Computed values

When a N_Se-Ta_W pair in 2H-WSe₂ (2H phase, experimental lattice parameters, -1 charge state, Cs symmetry) is calculated with hybrid DFT (HSE06), the average distance between the defect N atom and 2 neighboring W atoms is 1.998 Å.